{"formula": "Co2SbAsSe2", "sg": "P21", "case": "(001) surface plane, slab thickness = 5.8 Å", "xc": "DFT-LDA", "remark": "doubtful: it includes the strain energy of another functional's geometry", "surface energy σ [J/m^2]": 1.27}
{"formula": "WMo2Te6", "case": "sheet", "xc": "RPBE", "theoretical band gap Eg [eV]": 1.17}
{"formula": "zinc-blende BeSe", "case": "neutral selenium self-interstitial, 32 atoms per supercell", "xc": "r2SCAN meta-GGA", "largest host-atom relaxation distance [angstrom]": 1.109}
{"formula": "FeB-type TiSi", "sg": "Pnma", "case": "(100) surface plane, slab thickness = 9.7 Å", "xc": "DFT (PBE)", "DOS near EF (about ±0.2 eV) [states/eV per atom]": 0.553}
{"formula": "ordered PtGe0.5Si0.5", "sg": "Pmn21", "case": "(100) surface plane, slab thickness = 5.5 Å", "xc": "DFT (PBEsol)", "DOS near EF (about ±0.2 eV) [states/eV per atom]": 0.473}
{"formula": "HfTiSi2", "sg": "P21/m", "case": "(010) surface, 7.3 Å film", "xc": "DFT-LDA", "DOS near EF (about ±0.2 eV) [states/eV per atom]": 0.581}
{"formula": "AlLiS2", "sg": "P3m1", "case": "(11-20) surface plane, slab thickness = 7.5 Å", "xc": "PBEsol+D3", "remark": "doubtful: it includes the strain energy of another functional's geometry", "surface energy σ [J/m^2]": 0.58}
{"formula": "ordered ZnS0.75Se0.25", "sg": "P3m1", "case": "(11-20) surface plane, slab thickness = 5.7 Å", "xc": "PBE+D3", "E_vac − E_CBM [eV]": 3.31}
{"formula": "TaW", "sg": "Cmmm", "case": "(010) surface, 11.5 Å film", "xc": "EAM (force field)", "surface energy σ [J/m^2]": 2.26}
{"formula": "Zn4GeSiO8", "sg": "I-4", "case": "neutral oxygen vacancy (next to 1 Si), 42 atoms per supercell", "xc": "DFT (PBE)", "largest host-atom relaxation distance [angstrom]": 0.335}
{"formula": "VO2(R)", "case": "iron on the vanadium site, doped at 1 in 8, biaxially strained by +1.6% in the (001) plane", "xc": "DFT (PBEsol)", "remark": "doubtful", "cell parameter a [angstrom]": 4.612, "cell parameter along the c axis [angstrom]": 2.733, "average of the 6 shortest interatomic distances from the doping site [angstrom]": 1.914, "volume change per atom [%]": -1.526}
{"formula": "WMoN2", "sg": "Imm2", "case": "(100) surface, 4.3 Å film", "xc": "DFT (PBE)", "workfunction [eV]": 4.24}
{"formula": "Cs2SnI6", "sg": "Fm-3m", "case": "(111) surface, 7.0 Å film", "xc": "HSE06@PBE", "ionisation energy [eV]": 6.41, "experiment": "Cs2SnI6 (Fm-3m): ionisation energy 5.92 eV (approximate value, X-ray photoelectron spectroscopy)"}
{"formula": "AlGa2BN2As2", "sg": "Pm", "xc": "DFT (PBE)", "remark": "doubtful: it includes the strain energy of another functional's geometry", "alloy formation enthalpy from the P3m1 parent compounds GaAlNAs and GaBNAs [meV/atom]": 46.09}
{"formula": "Ta2HfC3", "sg": "Immm", "case": "(010) surface plane, slab thickness = 6.7 Å", "xc": "DFT (PBEsol)", "remark": "doubtful", "DOS near EF (about ±0.2 eV) [states/eV per atom]": 0.212}
{"formula": "InS", "sg": "P63/mmc", "case": "sheet, 3L", "xc": "HSE06@PBE", "theoretical minimum direct energy gap [eV]": 1.963, "experiment": "bulk InS (β, orthorhombic): smallest direct gap 2.58 eV"}
{"formula": "Sn2GeSi", "sg": "R3m", "case": "(11-20) surface, 6.5 Å film, hydrogen-capped", "xc": "RPBE", "E_vac − E_CBM [eV]": 3.31}
{"formula": "moncheite (PtTe2)", "case": "(10-10) surface plane, slab thickness = 7.0 Å", "xc": "DFT-LDA", "DOS near EF (about ±0.2 eV) [states/eV per atom]": 0.190}
{"formula": "Al6GaSiAs8", "sg": "Pmm2", "case": "long dopant–dopant distance", "xc": "PBE+D3(BJ)", "remark": "doubtful: it includes the strain energy of another functional's geometry", "energy of the pair relative to the two isolated defects [eV]": -0.275}
{"formula": "ZnO", "sg": "P42/mnm", "case": "(100) surface, 11.0 Å film", "xc": "HSE06@PBE", "theoretical band gap Eg [eV]": 2.72, "experiment": "bulk ZnO (P63mc): band gap 3.2 eV (300 K)"}
{"formula": "BiSnSbTe4", "sg": "R3m", "xc": "DFT-LDA", "remark": "doubtful: the gap is so narrow that the bands may be inverted", "CBM effective mass [m₀]": 0.10}
{"formula": "ordered In0.5Al0.5N", "sg": "Pmc21", "xc": "CHGNet 0.3.0 (machine-learned potential)", "volume [Å3/atom]": 13.1}
{"formula": "NiCoB", "sg": "Ima2", "case": "(010) surface plane, slab thickness = 9.8 Å", "xc": "MACE-MPA-0 (machine-learned potential)", "surface energy σ [J/m^2]": 3.11}
{"formula": "Sn4CuAu3", "sg": "C2/m", "case": "(100) surface plane, slab thickness = 5.4 Å", "xc": "DFT (PBEsol)", "workfunction [eV]": 4.56}
{"formula": "Al6CuPt2", "sg": "P-3m1", "case": "neutral aluminum vacancy (next to 6 Al and 4 Pt), 36-atom supercell, referenced to the pure elements", "xc": "PET-OMat-S (machine-learned potential)", "ΔEf [eV]": 2.26}
{"formula": "Zr2SSeTe2", "sg": "P3m1", "case": "bromine on the tellurium site (site 1 of 2), substitution level 1/8", "xc": "PET-OMat-S (machine-learned potential)", "remark": "doubtful: it includes the strain energy of another functional's geometry", "ΔE_sub [eV]": -1.21}
{"formula": "In2GaP2As", "sg": "Imm2", "xc": "DFT (PBE)", "theoretical band gap Eg [eV]": 0.60}
{"formula": "Ag16Cd2Na9", "sg": "Cmmm", "case": "dopants close together", "xc": "r2SCAN meta-GGA", "remark": "doubtful", "energy of the pair relative to the two isolated defects [eV]": 0.021}
{"formula": "KMo2AgC2", "sg": "P-6m2", "case": "neutral Mo vacancy, 24-atom cell, from the pure elements", "xc": "SevenNet-0 (machine-learned potential)", "ΔEf [eV]": 2.69}
{"formula": "MnP-type NiGe", "case": "(010) surface plane, slab thickness = 6.9 Å", "xc": "PET-OMat-S (machine-learned potential)", "surface energy σ [J/m^2]": 1.36}
{"formula": "NbTaAsP", "sg": "Imm2", "case": "(010) surface plane, slab thickness = 8.5 Å", "xc": "optB88-vdW", "remark": "doubtful: it includes the strain energy of another functional's geometry", "surface energy σ [J/m^2]": 2.69}
{"formula": "ZrLi2TeO6", "sg": "R3", "case": "neutral zirconium vacancy, 40 atoms per supercell", "xc": "r2SCAN meta-GGA", "net spin magnetization integrated over the cell [Bohr magnetons]": 4, "maximum local spin moment [Bohr magnetons]": 0.579}